Computed values

EAM (force field) gives hcp rhenium (P63/mmc) (under biaxial strain of +1% in the (11-20) plane) a frequency of the lowest Γ-point optical mode (negative values denote imaginary frequencies) of 123.4 cm-1.
PET-MAD-S 1.6 (machine-learned potential) gives Hf3Ge3N8 (C2) a frequency of the lowest Γ-point optical mode (negative values denote imaginary frequencies) of 58.21 cm-1.
PET-OMat-S (machine-learned potential) gives AgIn4AuSn4 (C2) a frequency of the lowest Γ-point optical mode (negative values denote imaginary frequencies) of 27.56 cm-1.
DFT (PBE) predicts that MgCdSTe (R3m) (-1% biaxial strain in the (11-20) plane) has a frequency of the lowest Γ-point optical mode (negative values denote imaginary frequencies) of 50.41 cm-1.